amorphous In-Ga oxide (In:Ga = 2:1), In atom (bonded to 6 O; 3.00 Å from the defect) at an O vacancy holding one H (charge -1; as H on metal; the missing O was bonded to 1 In and 2 Ga; nearest metals Ga at 1.7 Å, Ga at 1.9 Å, In at 1.9 Å, In at 3.2 Å and In at 3.3 Å) / LAK on r2SCAN geometries (remark: such values missed their lab check, which had only other elements; a learned potential made the glass; it may ionize in a larger cell; metals trap two of the electrons, and in HSE06 such forms are almost never as stable as charge +1) / C_Q (e²qQ/h) of ¹¹⁵In: 148 MHz
amorphous 10:1:1 indium-gallium-zinc oxide, In atom (bonded to 5 O; 3.86 Å from the defect) at an O vacancy holding two H (charge 0; as two H on metals; the missing O was bonded to 2 Ga and 1 Zn; nearest metals Ga at 1.6 Å, Ga at 2.1 Å, Zn at 2.1 Å, Ga at 3.2 Å and In at 3.5 Å) / HSE06 on r2SCAN geometries (remark: such values missed their lab check, which had only other elements; a learned potential made the glass; includes a lasting rearrangement of the glass) / C_Q (e²qQ/h) of ¹¹⁵In: -247 MHz